First-principles data

trigonal MoReS3Te in P3m1 by DFT (LDA) -> D(E) averaged from about 0.4 eV below to about 0.4 eV above E_F 0.310 states/eV per atom
orthorhombic Li7Sn2 in Cmmm by DFT (LDA) -> D(E) averaged from about 0.4 eV below to about 0.4 eV above E_F 0.161 states/eV per atom
TiTaAl6 in Cmmm, Sn substituting for Al (site 3 of 3), under +1.5% of biaxial strain in the (001) plane ({110} on the underlying tetragonal axes), 1 in 24 by DFT-PBEsol -> D(E) averaged from about 0.4 eV below to about 0.4 eV above E_F 0.290 states/eV per atom
NbMoAlC in P-6m2 by DFT-PBE -> D(E) averaged from about 0.4 eV below to about 0.4 eV above E_F 0.488 states/eV per atom
hexagonal Fe6PtNi in P-6m2 by DFT (LDA) -> D(E) averaged from about 0.4 eV below to about 0.4 eV above E_F 1.283 states/eV per atom, DOS spin polarization near E_F -57.39 %, largest on-site spin moment 2.652 μB
cubic Cu4SnN4 in P-43m, S substituting for N (S_N), 1 in every 16 substituted by DFT-PBE -> D(E) averaged from about 0.4 eV below to about 0.4 eV above E_F 0.725 states/eV per atom
YCI, Br substituting for I (Br_I) in a sheet, 1 in every 8 substituted by AM05 -> D(E) averaged from about 0.4 eV below to about 0.4 eV above E_F 0.233 states/eV per atom
cubic HfTi3N4 in Pm-3m by WC -> D(E) averaged from about 0.4 eV below to about 0.4 eV above E_F 0.404 states/eV per atom
W2As2IBr in Pm by rev-vdW-DF2 -> D(E) averaged from about 0.4 eV below to about 0.4 eV above E_F 0.514 states/eV per atom, alloy formation enthalpy from the Pm parent compounds WAsI and WAsBr 13.93 meV/atom
tetragonal TiHf2C2N in I4mm, Mo substituting for Hf (Mo_Hf) (next to 2 C and 4 N), 1 in every 10 substituted by SCAN -> D(E) averaged from about 0.4 eV below to about 0.4 eV above E_F 0.196 states/eV per atom
NbS in P-6m2 by BLYP -> D(E) averaged from about 0.4 eV below to about 0.4 eV above E_F 0.684 states/eV per atom
monoclinic NbSiC2 in Cm by DFT (r2SCAN) -> D(E) averaged from about 0.4 eV below to about 0.4 eV above E_F 0.318 states/eV per atom
Ru2Al3 in I4/mmm, Ga substituting for Al (next to 9 Al and 5 Ru), 6.67% Ga by RPBE -> D(E) averaged from about 0.4 eV below to about 0.4 eV above E_F 0.332 states/eV per atom
trigonal TiSnSe4 in P-3m1, Bi substituting for Se (Bi_Se) (next to 3 Sn), with 25% bismuth by DFT (LDA) -> D(E) averaged from about 0.4 eV below to about 0.4 eV above E_F 0.463 states/eV per atom
hexagonal Nb3CN2 in P-6m2, Hf substituting for Nb (Hf_Nb) (next to 3 C and 3 N), 1 in every 12 substituted by DFT-PBE -> D(E) averaged from about 0.4 eV below to about 0.4 eV above E_F 0.429 states/eV per atom
Mg3SbAsP4 in P-43m by DFT (r2SCAN) -> D(E) averaged from about 0.4 eV below to about 0.4 eV above E_F 0.216 states/eV per atom, maximum zone-centre vibrational frequency of the computational cell 331.1 1/cm